Calculated properties

We ran r2SCAN ΔSCF on r2SCAN+rVV10 geometries on a surface Hf atom (bonded to 6 O, and to F of the adsorbate; 1.6 Å below the adsorbate-free surface's top heavy atom) beside reacted CF2 (split into CHF (with H from the slab, on O) and F (on Hf)) on hydroxylated monoclinic HfO<sub>2</sub> (-111) facet with 2.3 terminal OH and 2.3 μ-OH groups per nm² (adsorbed at an areal density of 0.76/nm²) (remark: its lab check passed, but had no case like this; its calibration, in a metal, may not carry over; other products may be lower; less sure for a transition metal in a compound) and found that its E<sub>B</sub>(Hf 4f7/2) (adsorbate-free surface E<sub>vac</sub> = 0, calibrated to one experimental line) is 21.54 eV.